{"compound": "low-density a-InGaZnO4 model with ρ = 4.75 g·cm⁻³", "system": "O atom (bonded to 2 Ga and 1 Zn at 1.85 to 1.93 Å), defect-free, melt-quenched sample 1", "method": "r2SCAN with semicore states", "remark": "such values missed their lab check; a learned potential made the glass", "¹⁷O QCC (C_Q) [MHz]": 4.51}